DFT results

Crystal, Case, Theory, Remark, Rice-Wang change in the work of separation per solute atom (negative if embrittling) (solute at its most stable site on either fracture surface) [eV], Change in the work of separation per area (solute at its most stable site on either fracture surface) [J/m²]
H impurity at the bcc-Mo Σ19(116)[1-10] STGB, 1 solute atom per 0.61 nm², r²SCAN, only its sign was checked against measurements, -0.34, -0.09